tetragonal TiPt (P4/mmm, #123), neutral Pt monovacancy, supercell of 32 atoms, under titanium-rich conditions by MACE-MPA-0 (machine-learned potential) => formation energy 1.36 eV
orthorhombic K<sub>2</sub>CuP (Cmcm, #63), neutral Cu self-interstitial, 32-atom cell, chemical potentials of the pure elements by optB88-vdW (remark: doubtful: it includes the strain energy of another functional's geometry) => formation energy 2.53 eV
Nb4Pt5Ge5 (P1), neutral O interstitial, 28-atom cell, from the pure elements by rVV10 (remark: doubtful: it includes the strain energy of another functional's geometry) => formation energy -2.05 eV
rhombohedral MgY<sub>2</sub>HfO<sub>6</sub> (R3, #146), neutral Hf self-interstitial, 40-atom cell, chemical potentials of the pure elements by MACE-MPA-0 (machine-learned potential) (remark: doubtful) => formation energy 4.73 eV